First-principles data

- monoclinic KHg₂ScO₄ in C2/m: DFT-r2SCAN ΔEf -1.70 eV atom⁻¹
- tetragonal Pd₄SiTe in P4/mmm: DFT-r2SCAN ΔEf -0.45 eV atom⁻¹
- tetragonal Ti₃Ta₂Sb in P4/mmm: DFT-r2SCAN ΔEf -0.19 eV atom⁻¹
- CuScTe2 in P63mc: DFT-PBE ΔEf -0.75 eV atom⁻¹
- orthorhombic Zr₂MoO₆F₂ in Cmm2: r²SCAN+rVV10 ΔEf -3.21 eV atom⁻¹
- tetragonal TiMoN in P4/nmm: DFT-r2SCAN ΔEf -1.18 eV atom⁻¹
- Na2BeSb in R-3m: DFT-r2SCAN ΔEf -0.10 eV atom⁻¹
- orthorhombic CaPbO₃ in Pnma: DFT-r2SCAN ΔEf -1.95 eV atom⁻¹